Computed values

[transition-state theory on rev-vdW-DF2//r2SCAN+rVV10] bare TiN(100) surface, reaction Mo(MeCp)(CO)2(NO) → O* + C8H7MoNO2* (Mo(MeCp)(CO)2(NO) = dicarbonyl(methylcyclopentadienyl)(nitrosyl)molybdenum) at a full inhibitor layer of aniline (bound by aniline → C6H6N* + ½ H2; 4.5 per nm²), less one molecule per cell,, 1.78 nm² cell, gas at 10 Pa (remark: not checked against measurements; from a constrained structure, not a true saddle; its electronic state is in doubt; the top may be a constrained point on the way into the layer; with estimated vibrations): Arrhenius activation energy Ea with the adsorbed state as initial state, T = 250 °C = 0.72 eV, log10(k/s⁻¹) from the adsorbed state at 250 °C = 5.1
[HSE06-D3(BJ)//r2SCAN+rVV10] a-HfO2 (F coverage: 6.7 nm⁻²), reaction F* + Hf(NEtMe)4 → NEtMe* + HfF(NEtMe)3 (Hf(NEtMe)4 = tetrakis(ethylmethylamido)hafnium), 1.19 nm² cell (remark: r2SCAN+rVV10 missed its lab check on barriers; a higher saddle may lie on the way; crowded by its periodic images; one patch of a glass that a learned potential made; the slab has a lower form): barrier height measured from the adsorbed state = 0.77 eV, transition-state energy relative to the separated reactants = -2.18 eV
[rev-vdW-DF2//r2SCAN+rVV10] a-SiO2 with a surface OH coverage of 4.1 per nm², reaction [C2H3O2]* + RuCpEt(CO)2 → [C2H3O2]Ru(C5H5)Et(CO)* + CO (RuCpEt(CO)2 = dicarbonyl(cyclopentadienyl)(ethyl)ruthenium) at a full inhibitor layer of acetic acid (bound by AcOH + OH* → C2H3O2* + H2O; 3.4 per nm²), less one molecule per cell,, 1.45 nm² cell (remark: not checked against measurements; one patch of a glass that a learned potential made; the slab has a lower form): adsorbed-product state energy with respect to the isolated reactants = 1.18 eV, ΔE_rxn (separated reactants → separated products) = 1.37 eV
[r2SCAN+rVV10] W(110)-(2×1)-O (0.5 ML, threefold hollow sites), reaction MoCl5 → MoCl4* + Cl* at a full inhibitor layer of butanethiol (bound by BuSH → C4H9S* + ½ H2; 5.3 per nm²), 1.70 nm² cell (remark: not checked against measurements; a higher saddle may lie on the way; an inhibitor lifts off the surface, over an unknown barrier; an unconfirmed saddle; includes a rearrangement of the surface; the inhibitors move aside, over an unknown barrier): transition-state energy relative to the separated reactants = 0.61 eV
[transition-state theory on r2SCAN+rVV10] 0.25 ML O(hcp)/Ru(0001) in the (2×2) phase, reaction Hf(NMe2)4 → C8H23HfN4* + H* (by C-H scission, on the surface's metal atoms; Hf(NMe2)4 = tetrakis(dimethylamido)hafnium) at a full inhibitor layer of (dimethylamino)trimethylsilane (bound by SiMe3(NMe2) → SiC3H9* + C2H6N*; 1.1 per nm²), 1.76 nm² cell, gas at 10 Pa (remark: not checked against measurements; assumes that the H is carried off; the inhibitors move aside, over an unknown barrier; with estimated vibrations): log10(net TOF / s⁻¹) at 150 °C, without competing reactions = -5.1, log10(net TOF / s⁻¹) at 250 °C, without competing reactions = -5.2, log10(net TOF / s⁻¹) at 350 °C, without competing reactions = -5.3
[rev-vdW-DF2//r2SCAN+rVV10] clean copper (111) surface, reaction AlCl3 → AlCl2* + Cl* at a full inhibitor layer of aniline (bound by aniline → C6H6N* + ½ H2; 5.4 per nm²), 1.48 nm² cell (remark: not checked against measurements; an inhibitor lifts off the surface, over an unknown barrier; includes a rearrangement of the surface; the top may be a constrained point on the way into the layer): transition-state energy relative to the separated reactants = -0.02 eV, increase in TS energy caused by the inhibitor, relative to the uninhibited surface, each at its best site = 1.01 eV